Formula  Symmetry  System  Functional  Calculated width of the largest electronic gap close to E$_F$ [eV]  Calculated E$_{LUMO}$ − E$_{HOMO}$ [eV]
BaCa$_2$Sb$_2$  P-3m1, No. 164  neutral vacant Sb site (VSb), supercell of 30 atoms  DFT (LDA)  0.484  0.000